Calculated properties

crystal; space group; theory; result
intermetallic Sr₂Pt₂GaSn₃; Cm; r2SCAN; states at Fermi level with spin-orbit coupling 0.35 per eV per atom
neodymium molybdenum selenide (NdMo₆Se₈); R3̄; r2SCAN; "absorption of a small sphere in water (400 to 700 nm) 6.7 μm²/μm³; absorption of a small sphere in water (700 to 1350 nm) 1.4 μm²/μm³"
lanthanum silver telluride (LaAg₈Te₆); R3̄; r²SCAN+rVV10; "elastic constant (C11) 54.2 GPa; elastic constant (C12) 28.9 GPa; elastic constant (C13) 20.1 GPa; elastic constant (C33) 52.9 GPa; elastic constant (C44) 11.2 GPa; elastic constant (C14) 1.8 GPa"
Li₂ClF; P4/nmm; r²SCAN shifted to the HSE06 gap; "refractive index at long wavelengths 1.60; electronic permittivity 2.56; refractive index at 589 nm 1.61; birefringence at long wavelengths 0.012; birefringence at 589 nm 0.013; Abbe number 59"
La2Zn2In; Cmmm; r2SCAN; net moment 0.14 μB/atom
intermetallic Zr₂Ti₅Co₂Zn; P4/mbm; r2SCAN; "resistivity times mean free path along worst axis 30.2 ×10⁻¹⁶ Ω m²; spin polarisation of current -3 %"
Y₁₂Si₅S₂₈; P1; r²SCAN shifted to the HSE06 gap; "calculated onset above band gap 0.27 eV; onset of direct absorption at 10 per μm 3.72 eV; direct absorption at 589 nm 0.00 per μm; efficiency of an ideal solar cell 0.5 μm thick by direct absorption 4.9 %"
calcium rhodium hydride (Ca₂RhH₅); I4mm; r²SCAN shifted to the HSE06 gap; "refractive index at long wavelengths 2.49; electronic permittivity 6.19; refractive index at 589 nm 2.75; birefringence at long wavelengths 0.390; birefringence at 589 nm 0.107; onset of direct absorption at 1 per μm 1.45 eV"
nickel manganese oxide (NiMn₃O₈); R3̄m; HSE06; calculated band gap 2.79 eV
rubidium plutonium oxide (Rb₄PuO₅); I4; r²SCAN shifted to the HSE06 gap; "onset of direct absorption at 1 per μm 3.22 eV; calculated onset above band gap 0.16 eV; onset of direct absorption at 10 per μm 4.23 eV; direct absorption at 589 nm 0.00 per μm; efficiency of an ideal solar cell 0.5 μm thick by direct absorption 0.6 %"
cobaltous chromate; Cmcm; r²SCAN+U; "mean Bader charge (Co) 1.52 e; mean Bader charge (Cr) 2.20 e; mean Bader charge (O) -0.93 e"
intermetallic RhAuAl₂; Cm; r2SCAN; "electrons per atom (filled shells, Rh 4d) 8.5; band centre from the Fermi level (filled shells, Rh 4d) -2.83 eV; electrons per atom (filled shells, Au 5d) 9.5; band centre from the Fermi level (filled shells, Au 5d) -6.11 eV; electrons per atom (filled shells, Al 3p) 2.2; band centre from the Fermi level (filled shells, Al 3p) -4.53 eV"
sodium hexafluoroplatinate(IV); P4₂/mnm; r²SCAN + spin-orbit coupling; r2SCAN gap with the coupling 3.03 eV
intermetallic MgZn₄Ga; F4̄3m; r2SCAN; "interband ε2 (3 eV) 7.6; interband ε2 (5 eV) 1.5"
cesium sodium arsenide (CsNa₂As); Pmmn; r2SCAN; r2SCAN gap without the coupling 0.64 eV
bismuth magnesium iron oxide (BiMgFe₂O₆); R3; r²SCAN+U; "mean Bader basin volume (Bi) 15.2 Å³; mean Bader basin volume (Mg) 4.9 Å³; mean Bader basin volume (Fe) 7.7 Å³; mean Bader basin volume (O) 12.9 Å³"